DFT results

Compound; Symmetry; Theory; Remark; E_mix (ref. Sc2Se2Te and Ga2Se2Te, both Immm) [meV/atom]
monoclinic Sc3GaSe4Te2; No. 5; BEEF-vdW; doubtful: the cell and its end members may not have kept one structure; 45.30